Sc3GaO6 (space group R-3) | DFT-LDA (remark: doubtful: it includes the strain energy of another functional's geometry) | energy of mixing from Sc2O3 and Ga2O3 in the R-3 structure 20.13 meV/atom
rhombohedral ScGaO₃ (space group R3̄) | HSE03 (remark: doubtful: it includes the strain energy of another functional's geometry) | energy of mixing from Sc2O3 and Ga2O3 in the R-3 structure 36.58 meV/atom